{"formula": "isolated slab with 8 metal-atom layers built from bulk P42/nmc ZrO2 in the (112) orientation", "case": "Miller indices referred to a 3.6 × 3.6 × 5.2 Å cell, 1 H2O adsorbed per 37 Å² surface cell on each side", "xc": "r2SCAN+rVV10", "remark": "not checked against measurements; the bare film is only metastable; it may have no barrier to the lower form; sensitive to the arrangement of H; only metastable", "ionization potential change ΔI compared with the bare slab (bulk valence band top to vacuum level, both faces averaged) [eV]": 0.58}
{"formula": "free-standing Hf0.5Zr0.5O2 slab (parent phase: antipolar orthorhombic Pbca, orientation: (100), cation layers: 6)", "case": "indices based on a 10.0 × 5.2 × 5.1 Å unit cell, layered Hf/Zr ordering, 3 adsorbed H2O per face, 27 Å² surface cell", "xc": "r2SCAN+rVV10", "remark": "not checked against measurements; the bare film is only metastable; some molecules are loosely bound and turn easily; sensitive to the arrangement of H", "ionization potential change ΔI compared with the bare slab (bulk valence band top to vacuum level, both faces averaged) [eV]": -1.33}